{"formula": "theta-Al2O3", "case": "pair made of a N-on-O substitution and a vacant Al site, charge -3, spin 1/2, on the Al site with 4 O at a mean 1.77 Å and the O site with 3 Al at a mean 1.83 Å, about Cs symmetry, nucleus: Al with 5 O at 1.87 to 2.06 Å and 1 N at 1.92 Å, 1.92 Å from the atom with the most spin, mean of 2 alike", "xc": "r2SCAN on HSE06 geometries", "remark": "the isotropic part lacks core polarization", "isotropic hyperfine parameter a for ²⁷Al [MHz]": -31.1, "b(²⁷Al) = (A∥ − A_iso)/2 [MHz]": 2.12}
{"formula": "wurtzite AlN", "case": "pair made of a Mg-on-Al substitution and an Y-on-Al substitution, charge 0, spin 1/2, about Cs symmetry, nucleus: Al with 4 N at 1.85 to 1.88 Å, 1.87 Å from the atom with the most spin, mean of 2 alike", "xc": "hybrid DFT (HSE06)", "remark": "the isotropic part lacks core polarization", "isotropic hyperfine parameter a for ²⁷Al [MHz]": -26.3, "b(²⁷Al) = (A∥ − A_iso)/2 [MHz]": 0.78}